Simulation summary

Q: What does RPBE//rev-vdW-DF2 give for the surface reaction CH$_{3}$CH(a) → CH$_{3}$(a) + CH(a) on ZrSi$_{2}$(021) terminated by Si (cell with c < a < b)?
A: The intrinsic activation energy of the surface step, from the adsorbed reactant is 2.06 eV.